Relaxed structures from a DFT study of interstitial O near the interface of amorphous Al2O3 on bixbyite In2O3(001)

They can include metastable forms and reference structures, such as a clean host or a free molecule. Learned potentials proposed many of the starting structures, and made any amorphous part.

A periodic cell (Al44In48O139, charge -1, net moment 1 μB), relaxed in r2SCAN:
231
Lattice="10.1571 0 0 0 10.1571 0 0 0 26.5713" pbc="T T T"
O 1.958 4.51 0.218
O 3.878 9.504 0.319
In 2.721 7.774 0.944
In 0.119 5.04 1.008
In 7.612 7.825 1.1
In 0.237 9.867 1.067
In 5.29 0.586 1.246
In 2.712 2.804 1.22
In 7.846 2.787 1.156
In 5.522 5.419 1.346
O 9.319 1.297 2.093
O 1.259 6.47 2.111
O 6.308 9.117 2.095
O 4.157 4.062 2.168
O 4.063 6.8 2.34
O 9.121 8.705 2.449
O 1.752 9.188 2.401
O 3.664 1.373 2.531
O 6.673 4.025 2.484
O 8.956 4.252 2.503
O 6.911 6.554 2.578
O 6.476 1.564 2.709
O 1.412 3.643 2.689
In 7.859 0.107 3.336
In 2.695 5.265 3.296
In 0.492 7.761 3.635
In 5 2.732 3.725
In 10.016 2.683 3.69
In 5.545 7.799 3.658
In 2.697 0.177 3.978
In 7.731 5.186 4.046
O 1.371 1.705 4.842
O 9.12 6.803 4.801
O 4.021 8.737 4.764
O 8.78 1.259 4.888
O 3.684 4.159 4.895
O 1.743 6.36 4.869
O 6.815 9.185 4.872
O 6.413 3.606 5.033
O 1.27 9.113 5.199
O 4.124 1.348 5.265
O 9.193 4.021 5.265
O 6.315 6.416 5.251
In 0.176 0.484 6.223
In 2.719 2.714 6.202
In 0.158 5.582 6.195
In 2.685 7.777 6.201
In 7.764 7.755 6.2
In 5.244 9.978 6.199
In 7.807 2.673 6.28
In 5.232 4.889 6.282
O 6.346 1.337 7.231
O 1.276 4.049 7.197
O 4.1 6.439 7.212
O 9.195 9.11 7.184
O 3.652 9.204 7.547
O 1.738 1.288 7.584
O 6.818 4.111 7.64
O 8.743 6.35 7.565
O 1.346 6.817 7.641
O 6.42 8.731 7.627
O 9.135 1.703 7.675
O 4.024 3.659 7.699
In 7.756 0.143 8.412
In 2.681 5.246 8.429
In 4.869 7.793 8.748
In 0.518 2.704 8.757
In 5.584 2.7 8.797
In 9.957 7.776 8.752
In 2.688 0.165 9.1
In 7.782 5.247 9.117
O 4.024 1.731 9.944
O 9.133 3.654 9.884
O 6.417 6.826 9.852
O 1.332 8.756 9.89
O 8.729 9.203 9.948
O 6.804 1.267 9.971
O 1.723 4.128 9.989
O 3.634 6.38 9.973
O 9.201 6.435 10.346
O 4.093 9.151 10.325
O 1.26 1.359 10.363
O 6.376 4.06 10.352
In 5.199 0.531 11.334
In 2.681 2.679 11.348
In 7.792 2.705 11.289
In 0.144 4.872 11.304
In 5.248 5.609 11.285
In 2.683 7.82 11.297
In 7.73 7.791 11.285
In 0.124 9.992 11.304
O 4.135 4.035 12.178
O 6.283 9.13 12.243
O 1.232 6.428 12.34
O 9.186 1.366 12.385
O 8.753 4.119 12.65
O 6.8 6.372 12.617
O 6.426 1.811 12.656
O 4.025 6.878 12.691
O 9.097 8.767 12.652
O 1.681 9.184 12.669
O 1.357 3.646 12.759
O 3.619 1.303 12.854
In 7.677 0.129 13.433
In 2.729 5.273 13.378
In 0.401 7.733 13.805
In 4.916 2.742 13.86
In 9.985 2.733 13.923
In 5.511 7.754 13.933
In 7.863 5.314 14.154
In 2.556 0.065 14.286
O 3.806 4.254 14.817
O 8.91 6.989 14.878
O 6.974 8.97 14.894
O 4.149 9.038 15.008
O 1.055 1.415 15.084
O 6.704 3.576 15.087
O 8.672 1.13 15.205
O 5.782 1.246 15.215
O 2.113 6.298 15.238
O 9.328 4.168 15.341
O 6.09 6.152 15.257
O 1.096 8.909 15.451
Al 7.238 2.002 15.783
Al 7.996 8.081 15.955
Al 4.764 0.135 16.097
Al 10.127 0.182 16.096
O 3.328 1.161 16.275
Al 6.018 4.747 16.26
Al 3.042 4.939 16.281
O 1.587 3.878 16.413
Al 1.904 2.097 16.729
Al 0.042 4.784 16.723
Al 1.662 7.321 16.664
O 9.129 9.071 16.93
O 4.62 4.099 17.121
O 0.104 6.515 17.202
O 7.461 4.881 17.384
O 7.058 7.607 17.358
O 0.615 1.088 17.533
O 7.293 2.058 17.547
O 2.842 6.137 17.627
O 5.567 9.889 17.584
O 1.454 8.515 18.027
O 9.751 3.941 18.313
Al 7.988 3.47 18.404
Al 7.584 6.323 18.4
Al 9.857 8.142 18.369
O 2.438 2.786 18.463
Al 4.16 3.205 18.559
Al 5.84 8.291 18.577
Al 6.503 0.808 18.713
O 4.126 8.004 18.977
Al 0.743 0.71 19.272
O 4.997 1.811 19.364
Al 1.082 3.597 19.352
Al 3.331 6.226 19.395
O 6.186 6.589 19.376
O 8.888 6.963 19.45
Al 2.588 8.727 19.36
O 6.807 9.399 19.601
O 9.729 9.54 19.615
O 6.9 3.905 19.692
O 4.263 4.575 19.651
O 2.445 0.282 19.754
O 7.704 1.444 20.021
O 0.291 2.198 20.161
O 1.857 4.901 20.235
O 2.086 7.337 20.299
Al 5.928 5.318 20.578
Al 8.219 9.837 20.669
Al 3.926 1.02 20.767
Al 6.482 2.57 20.902
O 4.278 6.277 21.21
Al 8.558 6.799 21.259
Al 3.689 4.255 21.422
O 3.096 2.491 21.496
Al 9.262 2.28 21.56
Al 1.651 6.181 21.645
O 5.536 1.219 21.714
O 7.306 5.677 21.692
O 5.441 3.949 21.763
O 7.886 8.38 21.813
O 3.721 9.506 21.753
O 9.155 0.551 22.015
O 10.042 6.133 21.998
O 7.758 2.972 22.069
Al 3.989 7.732 22.203
O 0.146 3.409 22.48
O 2.481 4.692 22.674
Al 1.817 2.863 22.799
O 1.48 0.98 22.907
O 2.392 7.372 22.864
Al 6.931 4.262 23.058
Al 2.919 0.003 23.188
Al 10.153 0.094 23.402
Al 9.938 4.966 23.396
Al 6.943 8.297 23.378
Al 5.729 1.186 23.462
O 5.208 7.792 23.491
O 0.094 8.586 23.942
O 6.907 10.044 23.997
O 4.101 0.934 24.093
O 6.157 2.743 24.099
O 8.415 4.669 24.142
O 6.106 5.448 24.095
O 0.85 5.876 24.546
O 7.931 7.354 24.459
O 1.648 3.154 24.571
Al 1.748 7.73 24.555
O 2.475 9.386 24.652
O 9.497 1.095 24.769
Al 4.827 6.366 24.902
Al 2.327 4.873 25.108
O 4.095 4.596 25.208
Al 7.435 5.701 25.317
Al 7.929 0.417 25.389
O 3.132 6.836 25.445
Al 9.429 7.779 25.385
Al 5.29 3.326 25.509
Al 0.462 2.29 25.581
Al 3.24 0.511 25.733
O 5.997 6.747 26.3
O 0.876 8.079 26.311
O 8.623 9.194 26.288
O 4.256 2.052 26.401
O 6.607 4.176 26.417
O 1.602 1.203 26.514
O 6.961 1.257 26.532
O 8.796 6.357 26.541
O 9.579 3.263 26.558

A periodic cell (Al44In48O139, charge +1, net moment 1 μB), relaxed in r2SCAN:
231
Lattice="10.1571 0 0 0 10.1571 0 0 0 26.5713" pbc="T T T"
O 9.588 3.167 0.103
O 6.437 4.093 0.171
O 1.929 4.471 0.241
O 8.75 6.442 0.169
O 3.871 9.51 0.369
In 2.669 7.816 0.979
In 0.203 9.881 1.105
In 7.825 2.714 1.186
In 0.09 4.955 1.171
In 5.272 0.61 1.272
In 2.695 2.791 1.261
In 7.64 7.855 1.291
In 5.319 5.488 1.359
O 9.296 1.276 2.137
O 1.204 6.462 2.16
O 6.287 9.152 2.191
O 4.162 4.061 2.254
O 3.981 6.84 2.385
O 1.716 9.211 2.427
O 8.704 4.165 2.518
O 3.645 1.367 2.564
O 6.775 6.393 2.579
O 9.089 8.741 2.557
O 6.475 1.777 2.656
O 1.339 3.671 2.684
In 7.806 0.178 3.398
In 2.64 5.272 3.367
In 9.964 2.705 3.729
In 0.487 7.79 3.695
In 5.498 7.802 3.736
In 4.893 2.711 3.806
In 2.652 0.185 4.029
In 7.777 5.258 4.114
O 9.096 6.84 4.823
O 3.981 8.761 4.793
O 8.733 1.312 4.912
O 1.341 1.736 4.852
O 6.429 3.708 4.853
O 3.642 4.166 4.933
O 1.716 6.388 4.91
O 6.774 9.223 4.896
O 1.242 9.142 5.235
O 4.086 1.362 5.3
O 9.197 4.061 5.289
O 6.306 6.469 5.277
In 0.148 0.521 6.261
In 2.675 2.728 6.264
In 7.767 2.729 6.276
In 5.21 4.926 6.281
In 0.146 5.612 6.261
In 2.658 7.807 6.259
In 7.748 7.806 6.25
In 5.213 9.999 6.256
O 6.329 1.391 7.207
O 1.258 4.069 7.225
O 4.085 6.466 7.217
O 9.179 9.141 7.199
O 1.713 1.299 7.602
O 6.789 4.153 7.583
O 8.721 6.381 7.574
O 3.633 9.231 7.569
O 9.109 1.748 7.669
O 4.018 3.685 7.696
O 1.327 6.838 7.674
O 6.402 8.777 7.654
In 7.749 0.186 8.433
In 2.673 5.262 8.462
In 0.496 2.718 8.791
In 5.562 2.723 8.809
In 4.86 7.811 8.78
In 9.941 7.804 8.791
In 2.67 0.182 9.134
In 7.766 5.264 9.12
O 4.01 1.742 9.941
O 9.109 3.678 9.881
O 6.413 6.84 9.851
O 1.325 8.775 9.9
O 6.785 1.296 9.963
O 1.712 4.137 9.999
O 3.634 6.396 9.979
O 8.716 9.229 9.957
O 6.369 4.077 10.324
O 9.188 6.449 10.349
O 4.087 9.164 10.335
O 1.245 1.376 10.375
In 5.193 0.541 11.344
In 7.785 2.72 11.298
In 0.134 4.886 11.313
In 5.249 5.617 11.295
In 2.68 7.832 11.31
In 7.721 7.805 11.298
In 0.116 10.008 11.326
In 2.678 2.686 11.362
O 4.142 4.035 12.168
O 1.235 6.436 12.324
O 6.278 9.14 12.251
O 9.173 1.377 12.389
O 6.803 6.371 12.619
O 6.424 1.821 12.652
O 8.756 4.124 12.652
O 4.028 6.883 12.692
O 9.09 8.775 12.661
O 1.68 9.193 12.667
O 1.356 3.655 12.761
O 3.631 1.305 12.853
In 7.668 0.136 13.449
In 2.733 5.273 13.362
In 0.396 7.728 13.789
In 4.928 2.739 13.867
In 9.995 2.729 13.926
In 5.518 7.747 13.938
In 7.875 5.313 14.157
In 2.581 0.055 14.279
O 3.833 4.265 14.8
O 8.925 6.978 14.887
O 6.976 8.963 14.908
O 4.16 9.023 15.024
O 1.083 1.404 15.064
O 6.726 3.572 15.093
O 8.695 1.123 15.209
O 5.821 1.235 15.214
O 2.095 6.272 15.211
O 6.116 6.159 15.268
O 9.343 4.162 15.352
O 1.114 8.888 15.43
Al 7.27 2.003 15.791
Al 8.003 8.068 15.958
Al 4.803 0.123 16.094
Al 10.146 0.16 16.074
O 3.371 1.159 16.265
Al 6.029 4.744 16.251
Al 3.056 4.931 16.256
O 1.613 3.864 16.425
Al 1.685 7.34 16.608
Al 1.934 2.077 16.703
Al 0.076 4.787 16.716
O 9.151 9.049 16.926
O 4.636 4.08 17.102
O 0.145 6.519 17.213
O 7.454 4.876 17.401
O 7.08 7.598 17.38
O 0.655 1.056 17.495
O 7.332 2.048 17.565
O 2.882 6.152 17.576
O 5.596 9.89 17.603
O 1.489 8.54 17.976
O 9.772 3.954 18.314
Al 9.899 8.085 18.345
Al 8.013 3.481 18.397
Al 7.596 6.309 18.417
O 2.481 2.746 18.458
Al 4.194 3.179 18.532
Al 5.878 8.287 18.582
Al 6.563 0.792 18.712
O 4.174 7.971 18.971
Al 0.78 0.636 19.211
Al 1.102 3.542 19.323
Al 3.359 6.206 19.323
Al 2.64 8.72 19.282
O 5.064 1.819 19.404
O 6.224 6.588 19.434
O 8.914 6.907 19.468
O 4.319 4.561 19.62
O 6.84 9.389 19.622
O 9.767 9.473 19.603
O 6.938 3.881 19.723
O 2.498 0.251 19.752
O 7.766 1.424 20.062
O 0.29 2.111 20.052
O 1.936 4.872 20.178
O 2.09 7.34 20.2
Al 5.922 5.27 20.564
Al 8.274 9.739 20.668
Al 3.942 0.99 20.766
Al 6.443 2.523 20.879
O 4.21 6.225 21.215
Al 8.58 6.697 21.271
Al 9.165 2.183 21.39
Al 3.59 4.274 21.355
O 3.088 2.473 21.483
Al 1.671 6.251 21.525
O 5.521 1.203 21.745
O 5.376 3.94 21.788
O 7.276 5.624 21.756
O 7.924 8.291 21.836
O 3.779 9.47 21.782
O 9.17 0.486 21.999
O 10.107 6.067 21.956
O 7.706 2.897 22.086
O 0.17 3.267 22.23
Al 4.007 7.7 22.188
O 2.295 4.706 22.62
Al 1.772 2.707 22.709
O 2.387 7.396 22.822
O 1.507 0.908 22.969
Al 6.837 4.195 23.001
Al 0.32 4.794 23.235
Al 2.956 10.088 23.215
Al 10.129 0.076 23.408
Al 6.981 8.23 23.385
Al 5.74 1.165 23.484
O 5.247 7.63 23.482
O 8.7 4.459 23.792
O 0.085 8.589 24
O 6.894 9.978 24.008
O 4.102 0.921 24.12
O 6.187 2.713 24.173
O 6.271 5.311 24.274
O 1.383 3.304 24.445
O 7.943 7.318 24.543
Al 1.741 7.702 24.532
O 0.891 5.95 24.553
O 2.532 9.316 24.685
O 9.457 1.09 24.769
Al 4.836 6.304 24.855
O 4.077 4.554 25.114
O 8.751 4.719 25.099
Al 2.328 4.975 25.194
Al 7.909 0.37 25.401
O 3.14 6.782 25.452
Al 9.447 7.787 25.462
Al 0.429 2.281 25.567
Al 5.275 3.301 25.564
Al 7.357 5.882 25.565
Al 3.238 0.487 25.748
O 5.908 6.747 26.326
O 4.221 2.051 26.43
O 0.881 8.1 26.364
O 8.614 9.191 26.355
O 1.609 1.229 26.463
O 6.929 1.213 26.535

A periodic cell (Al44In48O139, charge +2), relaxed in r2SCAN:
231
Lattice="10.1571 0 0 0 10.1571 0 0 0 26.5713" pbc="T T T"
O 9.514 3.201 0.019
O 6.437 4.108 0.164
O 1.885 4.443 0.226
O 8.751 6.423 0.175
O 3.862 9.517 0.368
In 2.67 7.825 0.984
In 0.206 9.877 1.088
In 7.785 2.722 1.197
In 0.09 4.979 1.192
In 5.263 0.608 1.274
In 2.695 2.795 1.265
In 7.633 7.863 1.285
In 5.314 5.501 1.367
O 9.31 1.315 2.08
O 4.158 4.067 2.249
O 1.212 6.477 2.162
O 6.283 9.156 2.191
O 3.982 6.848 2.392
O 1.712 9.222 2.424
O 8.704 4.166 2.5
O 9.088 8.765 2.548
O 3.644 1.374 2.564
O 6.782 6.4 2.574
O 6.47 1.776 2.659
O 1.333 3.687 2.677
In 7.8 0.182 3.393
In 2.644 5.283 3.376
In 9.97 2.714 3.728
In 0.487 7.805 3.697
In 5.5 7.808 3.742
In 4.888 2.717 3.811
In 2.654 0.19 4.031
In 7.778 5.264 4.111
O 1.343 1.743 4.847
O 6.432 3.714 4.844
O 9.096 6.848 4.814
O 3.981 8.767 4.794
O 8.74 1.317 4.887
O 3.643 4.172 4.932
O 1.714 6.397 4.91
O 6.777 9.23 4.895
O 1.244 9.149 5.234
O 4.087 1.367 5.3
O 9.198 4.068 5.278
O 6.309 6.472 5.273
In 7.751 7.811 6.25
In 0.151 0.526 6.258
In 2.676 2.732 6.266
In 7.767 2.733 6.268
In 5.212 4.931 6.281
In 0.148 5.616 6.258
In 2.66 7.812 6.261
In 5.214 10.003 6.257
O 6.334 1.395 7.202
O 1.258 4.073 7.222
O 4.088 6.47 7.215
O 9.182 9.146 7.198
O 1.714 1.301 7.6
O 6.792 4.156 7.577
O 8.724 6.384 7.57
O 3.637 9.234 7.57
O 9.111 1.754 7.655
O 4.021 3.689 7.694
O 1.329 6.841 7.672
O 6.405 8.78 7.653
In 7.752 0.189 8.429
In 2.675 5.265 8.458
In 0.498 2.72 8.786
In 5.565 2.725 8.804
In 4.864 7.813 8.777
In 9.944 7.805 8.789
In 2.674 0.184 9.131
In 7.769 5.266 9.114
O 4.015 1.743 9.94
O 9.112 3.678 9.877
O 6.416 6.841 9.854
O 1.328 8.777 9.9
O 6.788 1.295 9.96
O 1.715 4.138 9.996
O 3.637 6.396 9.976
O 8.719 9.231 9.959
O 6.373 4.077 10.32
O 9.189 6.45 10.348
O 4.091 9.165 10.335
O 1.248 1.378 10.372
In 5.197 0.54 11.34
In 7.787 2.72 11.29
In 0.138 4.886 11.306
In 5.248 5.615 11.287
In 2.684 7.831 11.303
In 7.724 7.805 11.293
In 0.122 10.008 11.322
In 2.681 2.687 11.356
O 4.146 4.033 12.168
O 1.239 6.435 12.32
O 6.283 9.14 12.258
O 9.179 1.375 12.386
O 6.43 1.82 12.65
O 8.759 4.122 12.648
O 6.801 6.373 12.624
O 4.029 6.882 12.688
O 9.095 8.769 12.664
O 1.687 9.194 12.667
O 1.361 3.655 12.759
O 3.637 1.305 12.853
In 7.677 0.14 13.441
In 2.736 5.271 13.357
In 0.415 7.731 13.782
In 4.931 2.737 13.862
In 10.003 2.727 13.919
In 5.512 7.748 13.93
In 7.871 5.304 14.148
In 2.587 0.058 14.276
O 3.845 4.275 14.799
O 8.921 6.989 14.885
O 6.99 8.95 14.901
O 4.163 9.021 15.027
O 1.085 1.402 15.065
O 6.719 3.563 15.097
O 8.699 1.118 15.208
O 5.836 1.211 15.208
O 2.092 6.274 15.205
O 9.338 4.168 15.342
O 6.129 6.159 15.269
O 1.113 8.886 15.433
Al 7.274 1.997 15.794
Al 8.005 8.069 15.979
Al 4.799 0.121 16.101
Al 10.148 0.16 16.076
O 3.379 1.169 16.26
Al 6.028 4.74 16.256
Al 3.052 4.93 16.252
O 1.61 3.861 16.414
Al 1.678 7.343 16.602
Al 1.935 2.076 16.703
Al 0.073 4.779 16.713
O 9.148 9.054 16.936
O 4.631 4.086 17.105
O 0.124 6.522 17.186
O 7.451 4.873 17.406
O 7.073 7.589 17.388
O 0.66 1.052 17.498
O 7.331 2.047 17.567
O 2.858 6.144 17.577
O 5.596 9.886 17.607
O 1.484 8.53 17.979
O 9.772 3.953 18.311
Al 8.012 3.478 18.404
Al 7.598 6.303 18.428
Al 9.895 8.094 18.356
O 2.48 2.75 18.454
Al 4.193 3.181 18.535
Al 5.877 8.285 18.594
Al 6.563 0.792 18.715
O 4.172 7.955 18.963
Al 0.783 0.638 19.216
Al 1.103 3.544 19.322
Al 3.344 6.197 19.324
Al 2.643 8.717 19.281
O 5.066 1.822 19.406
O 6.239 6.595 19.46
O 8.922 6.904 19.47
O 4.32 4.564 19.622
O 6.84 9.392 19.627
O 9.766 9.477 19.61
O 2.503 0.249 19.749
O 6.943 3.886 19.733
O 7.768 1.431 20.065
O 0.293 2.114 20.057
O 1.936 4.876 20.174
O 2.089 7.343 20.205
Al 5.92 5.27 20.576
Al 8.271 9.734 20.674
Al 3.942 0.988 20.767
Al 6.438 2.522 20.882
O 4.208 6.22 21.224
Al 8.579 6.692 21.276
Al 9.155 2.179 21.386
Al 3.587 4.276 21.357
O 3.084 2.474 21.48
Al 1.67 6.258 21.528
O 5.519 1.2 21.745
O 5.372 3.937 21.794
O 7.28 5.616 21.78
O 7.923 8.283 21.842
O 3.78 9.465 21.786
O 9.162 0.484 22.002
O 10.107 6.064 21.96
O 7.701 2.893 22.096
O 0.158 3.264 22.233
Al 4.009 7.696 22.194
O 2.284 4.708 22.616
Al 1.765 2.697 22.698
O 2.388 7.399 22.83
O 1.5 0.902 22.966
Al 6.823 4.177 23.01
Al 0.338 4.794 23.231
Al 2.95 10.081 23.214
Al 10.122 0.067 23.404
Al 6.984 8.212 23.393
Al 5.735 1.152 23.485
O 5.248 7.615 23.491
O 8.72 4.44 23.831
O 0.078 8.581 23.998
O 6.888 9.964 24.013
O 4.095 0.919 24.118
O 6.182 2.702 24.177
O 6.275 5.289 24.292
O 1.375 3.305 24.432
O 7.945 7.282 24.547
Al 1.739 7.705 24.537
O 0.888 5.954 24.556
O 2.52 9.322 24.691
O 9.452 1.08 24.77
Al 4.836 6.306 24.861
O 4.07 4.559 25.119
O 8.79 4.677 25.134
Al 2.323 4.983 25.2
Al 7.9 0.363 25.403
Al 0.43 2.273 25.541
O 3.136 6.782 25.465
Al 9.445 7.772 25.454
Al 5.267 3.304 25.561
Al 7.352 5.852 25.591
Al 3.234 0.494 25.745
O 5.911 6.749 26.331
O 8.603 9.175 26.347
O 4.215 2.057 26.429
O 0.873 8.097 26.365
O 1.594 1.242 26.464
O 6.923 1.211 26.539

A periodic cell (Al44In48O139), relaxed in r2SCAN:
231
Lattice="10.1571 0 0 0 10.1571 0 0 0 26.5713" pbc="T T T"
O 8.814 6.43 0.109
O 9.714 3.09 0.249
O 6.401 3.98 0.241
O 1.97 4.541 0.28
O 3.886 9.474 0.367
In 2.675 7.783 0.97
In 0.086 4.964 1.132
In 0.21 9.867 1.102
In 7.858 2.691 1.175
In 2.682 2.795 1.248
In 7.612 7.8 1.215
In 5.278 0.593 1.271
In 5.337 5.443 1.328
O 9.292 1.227 2.18
O 1.201 6.453 2.17
O 6.295 9.12 2.171
O 4.16 4.047 2.269
O 3.995 6.813 2.367
O 1.717 9.186 2.432
O 8.711 4.157 2.526
O 9.075 8.684 2.522
O 3.642 1.353 2.562
O 6.777 6.367 2.573
O 6.483 1.744 2.665
O 1.356 3.654 2.707
In 2.641 5.258 3.349
In 7.812 0.136 3.379
In 9.96 2.691 3.711
In 0.476 7.775 3.679
In 5.502 7.778 3.706
In 4.897 2.693 3.789
In 2.649 0.171 4.014
In 7.777 5.242 4.101
O 9.097 6.825 4.832
O 3.987 8.742 4.784
O 8.725 1.288 4.919
O 1.335 1.718 4.856
O 6.425 3.693 4.855
O 3.642 4.154 4.941
O 1.718 6.371 4.911
O 6.773 9.202 4.891
O 1.239 9.126 5.234
O 4.083 1.348 5.3
O 9.195 4.045 5.295
O 6.304 6.454 5.276
In 0.141 0.509 6.249
In 2.672 2.718 6.25
In 0.147 5.599 6.248
In 2.658 7.792 6.243
In 7.744 7.791 6.24
In 5.213 9.982 6.236
In 7.764 2.711 6.262
In 5.206 4.911 6.269
O 6.322 1.375 7.206
O 1.256 4.06 7.228
O 4.085 6.453 7.219
O 9.174 9.13 7.199
O 1.708 1.292 7.602
O 6.786 4.138 7.583
O 8.721 6.371 7.577
O 3.631 9.219 7.565
O 9.104 1.738 7.675
O 4.012 3.674 7.7
O 1.327 6.829 7.674
O 6.4 8.765 7.651
In 7.744 0.177 8.424
In 2.672 5.254 8.455
In 0.492 2.712 8.783
In 5.561 2.715 8.799
In 4.855 7.803 8.77
In 9.939 7.796 8.782
In 2.669 0.176 9.124
In 7.761 5.257 9.112
O 4.007 1.739 9.943
O 9.108 3.675 9.881
O 6.409 6.835 9.851
O 1.321 8.77 9.9
O 6.783 1.29 9.962
O 1.708 4.135 10.001
O 3.628 6.391 9.98
O 8.713 9.224 9.955
O 6.363 4.073 10.324
O 9.185 6.446 10.35
O 4.082 9.161 10.332
O 1.244 1.373 10.374
In 5.187 0.539 11.34
In 7.78 2.719 11.291
In 0.131 4.886 11.312
In 5.244 5.617 11.292
In 2.676 7.83 11.308
In 7.72 7.802 11.293
In 0.114 10.004 11.319
In 2.673 2.686 11.358
O 4.135 4.038 12.17
O 6.275 9.14 12.244
O 1.23 6.437 12.332
O 9.172 1.379 12.384
O 6.418 1.822 12.647
O 8.748 4.125 12.65
O 6.798 6.374 12.617
O 4.023 6.884 12.693
O 9.09 8.775 12.657
O 1.679 9.196 12.669
O 1.351 3.655 12.762
O 3.622 1.308 12.854
In 7.668 0.139 13.436
In 2.727 5.276 13.371
In 0.399 7.737 13.798
In 4.921 2.745 13.863
In 9.987 2.734 13.927
In 5.512 7.751 13.938
In 7.869 5.318 14.158
In 2.567 0.066 14.286
O 3.817 4.26 14.805
O 8.919 6.988 14.881
O 6.976 8.971 14.892
O 4.155 9.036 15.016
O 1.071 1.418 15.081
O 6.72 3.573 15.086
O 8.686 1.131 15.202
O 5.803 1.243 15.206
O 2.107 6.29 15.221
O 9.344 4.176 15.344
O 6.095 6.149 15.256
O 1.108 8.907 15.437
Al 7.255 2.002 15.787
Al 8.008 8.089 15.947
Al 4.785 0.136 16.093
Al 10.142 0.18 16.09
O 3.351 1.165 16.273
Al 6.027 4.741 16.254
Al 3.057 4.939 16.268
O 1.608 3.879 16.426
Al 1.685 7.337 16.634
Al 1.921 2.093 16.724
Al 0.066 4.792 16.721
O 9.143 9.07 16.925
O 4.633 4.079 17.105
O 0.137 6.523 17.206
O 7.071 7.611 17.346
O 7.468 4.876 17.381
O 0.633 1.083 17.524
O 7.322 2.052 17.554
O 2.889 6.157 17.593
O 5.597 9.9 17.581
O 1.474 8.541 17.988
O 9.77 3.954 18.316
Al 8.009 3.477 18.397
Al 7.582 6.322 18.385
Al 9.882 8.12 18.352
O 2.462 2.764 18.465
Al 4.182 3.185 18.543
Al 5.864 8.298 18.557
Al 6.545 0.795 18.713
O 4.153 8.025 18.955
Al 0.756 0.689 19.256
Al 1.1 3.574 19.345
Al 3.404 6.254 19.342
O 6.163 6.57 19.34
Al 2.609 8.737 19.312
O 5.035 1.811 19.39
O 8.884 6.947 19.437
O 4.297 4.567 19.624
O 6.832 9.38 19.604
O 9.754 9.511 19.61
O 6.914 3.88 19.694
O 2.465 0.273 19.765
O 7.734 1.417 20.04
O 0.285 2.172 20.126
O 1.921 4.86 20.232
O 2.098 7.33 20.213
Al 5.912 5.288 20.535
Al 8.252 9.796 20.669
Al 3.934 1.002 20.778
Al 6.459 2.533 20.879
O 4.25 6.273 21.183
Al 8.573 6.756 21.244
Al 3.621 4.253 21.37
Al 9.224 2.243 21.511
O 3.093 2.473 21.503
Al 1.704 6.222 21.557
O 5.529 1.21 21.737
O 7.261 5.683 21.664
O 5.4 3.952 21.767
O 7.924 8.341 21.827
O 3.761 9.486 21.776
O 10.114 6.128 21.912
O 9.181 0.522 22.013
O 7.715 2.918 22.072
Al 4.024 7.717 22.205
O 0.177 3.327 22.416
O 2.417 4.691 22.667
Al 1.828 2.803 22.809
O 2.409 7.378 22.829
O 1.514 0.95 22.971
Al 6.859 4.238 22.996
Al 2.955 10.125 23.213
Al 0.064 4.933 23.274
Al 0.001 0.091 23.416
Al 6.985 8.261 23.384
Al 5.746 1.179 23.482
O 5.259 7.683 23.493
O 8.512 4.819 23.645
O 0.113 8.594 23.986
O 6.915 10.006 23.999
O 4.12 0.916 24.126
O 6.169 2.728 24.16
O 6.216 5.349 24.238
O 7.968 7.359 24.522
Al 1.77 7.697 24.535
O 1.579 3.211 24.578
O 0.887 5.917 24.55
O 2.54 9.321 24.668
O 9.482 1.096 24.779
Al 4.864 6.311 24.899
O 8.598 4.37 25.059
O 4.112 4.558 25.231
Al 2.342 4.908 25.176
Al 7.931 0.377 25.395
Al 7.501 5.809 25.417
O 3.161 6.789 25.44
Al 9.471 7.8 25.453
Al 0.457 2.27 25.6
Al 5.281 3.263 25.589
Al 3.241 0.465 25.76
O 6.02 6.704 26.331
O 0.91 8.09 26.345
O 8.639 9.196 26.346
O 4.21 2.01 26.44
O 1.611 1.166 26.505
O 6.939 1.19 26.538
